Ba5N10NbTi2Zr2 (P4), wavelength: 1550, thickness: 10 / r2SCAN+rVV10, from the optical spectrum / ω_p,intra 1.99 eV